| compound | space group | functional | TN [K] | magnetic transition temperature from mean-field theory (MFT) [K] | Curie–Weiss θ [K] | magnon bandwidth [meV] | maximum magnon velocity v_max [km/s] |
|---|---|---|---|---|---|---|---|
| CaMg6MnO8 | P4/mmm | r2SCAN | 105 | 254 | -264 | 27 | 12 |